Computed values

Compound & Symmetry & Functional & Cell length a [angstrom] & Cell length b [angstrom] & Lattice parameter c [angstrom] \\
\hline
BiSbSeTe$_{2}$ & Cm, #8 & PBE+D3(BJ) & 7.352 & 4.243 & 19.77 \\